Compound; Space group; Case; Functional; Remark; Result
Pt2Si; I4/mmm; Rh substituting for Pt, 1 in 16; HSE12; doubtful: the cell's symmetry or starting geometry may have kept it from a lower structure; D(E) averaged from about 0.4 eV below to about 0.4 eV above E_F 0.305 states/eV per atom
orthorhombic ordered Zr2.5Ti2.5Ge3; #38; V_{Ti}[0] (5-fold site), 32-atom host supercell; HSEsol; -; D(E) averaged from about 0.4 eV below to about 0.4 eV above E_F 0.406 states/eV per atom
Ge5Si4C; R3m; -; PBEsol; without LO-TO splitting; highest-frequency Γ mode without LO–TO splitting 619 cm-1
rhombohedral ScYLa2O6; #146; -; LDA; -; atomic volume 14.5 Å^3/atom